Simulation summary

Compound & Space group & System & Method & Remark & Magnetization M [μB/atom] & measured \\
\hline
CrPdFe4 & F-43m & - & PBEsol & doubtful: the cells may be in different spin or electronic states, so their differences needn't come from the stated change & 1.0 & - \\
Heusler SnCo2Mn & - & [110] axis strained uniaxially by +3% & r2SCAN+rVV10 & - & 1.3 & unstrained SnCo2Mn (Fm-3m): saturation moment per atom = 1.27 μB \\
Pt9NiMn2 & P-3m1, No. 164 & (0001) biaxial strain, ε = +2.4% & v2-sregTM & - & 0.8 & - \\
InMn2AgTe4 & I-42m, No. 121 & (001) biaxial strain, ε = +1.5% & r²SCAN & - & 0.0 & - \\
NiTa & P4/mmm, No. 123 & keeping the TaPd lattice & HSE06 & - & 0.2 & - \\
Co4AlTi3 & Im-3m, No. 229 & - & r²SCAN & - & 0.4 & - \\
InAg2PdCo & P3m1, No. 156 & - & r2SCAN+rVV10 & - & 0.4 & - \\
GdFe2 & F-43m & - & MS-B86bl & - & 1.3 & GdFe2 (MgCu2 type, Fd-3m): saturation moment per atom = 1.13 μB \\